{"formula": "one Co adatom on H-terminated Ru(0001) with H in every fcc hollow", "xc": "transition-state theory on r2SCAN+rVV10", "remark": "this method missed its lab check on barriers", "hopping rate per path in the easiest direction at 25 °C [s⁻¹]": 520000, "hopping rate per path in the easiest direction at 100 °C [s⁻¹]": 1.2e+07, "hopping rate per path in the easiest direction at 250 °C [s⁻¹]": 4.7e+08, "hopping rate per path in the easiest direction at 400 °C [s⁻¹]": 3.5e+09}
{"formula": "single adatom of Co on Cu(100) with one quarter of its top-layer sites taken by Sn", "xc": "transition-state theory on PBEsol with r2SCAN+rVV10's prefactor", "remark": "not checked against measurements; the adatom is metastable, as it's lower once it enters or rearranges the surface; the added element's arrangement is assumed", "hopping rate per path in the easiest direction at 25 °C [s⁻¹]": 61, "hopping rate per path in the easiest direction at 100 °C [s⁻¹]": 9500, "hopping rate per path in the easiest direction at 250 °C [s⁻¹]": 3e+06, "hopping rate per path in the easiest direction at 400 °C [s⁻¹]": 7.2e+07}
{"formula": "a single Cu adatom on Mo(110) under 3% of biaxial compression", "xc": "transition-state theory on PBEsol with r2SCAN+rVV10's prefactor", "remark": "not checked against measurements", "hopping rate per path in the easiest direction at 25 °C [s⁻¹]": 6.2e+07, "hopping rate per path in the easiest direction at 100 °C [s⁻¹]": 4.5e+08, "hopping rate per path in the easiest direction at 250 °C [s⁻¹]": 4.3e+09, "hopping rate per path in the easiest direction at 400 °C [s⁻¹]": 1.5e+10}
{"formula": "single Ir adatom on Ir(111) under 1.5% biaxial tensile strain", "xc": "transition-state theory on r2SCAN+rVV10", "remark": "not checked against measurements", "hopping rate per path in the easiest direction at 25 °C [s⁻¹]": 29000, "hopping rate per path in the easiest direction at 100 °C [s⁻¹]": 1.2e+06, "hopping rate per path in the easiest direction at 250 °C [s⁻¹]": 8e+07, "hopping rate per path in the easiest direction at 400 °C [s⁻¹]": 8.3e+08}
{"formula": "single Ti adatom on a pseudomorphic monolayer Ti film on Ta(110)", "xc": "transition-state theory on PBEsol", "remark": "not checked against measurements; functionals disagree on its spin; the added element's arrangement is assumed", "hopping rate per path in the easiest direction at 25 °C [s⁻¹]": 1.9e+10, "hopping rate per path in the easiest direction at 100 °C [s⁻¹]": 5.2e+10}
{"formula": "single adatom of Mo on W(110) with one quarter of its top-layer sites taken by Ir", "xc": "transition-state theory on RPBE with r2SCAN+rVV10's prefactor", "remark": "not checked against measurements; the added element's arrangement is assumed", "hopping rate per path in the easiest direction at 25 °C [s⁻¹]": 5.8e-08, "hopping rate per path in the easiest direction at 100 °C [s⁻¹]": 0.00054, "hopping rate per path in the easiest direction at 250 °C [s⁻¹]": 18, "hopping rate per path in the easiest direction at 400 °C [s⁻¹]": 5900}
{"formula": "single Ir adatom on 1.5% biaxially tensile-strained Co(0001)", "xc": "transition-state theory on RPBE", "remark": "not checked against measurements", "hopping rate per path in the easiest direction at 25 °C [s⁻¹]": 5.1e+09, "hopping rate per path in the easiest direction at 100 °C [s⁻¹]": 1.7e+10, "hopping rate per path in the easiest direction at 250 °C [s⁻¹]": 6.5e+10}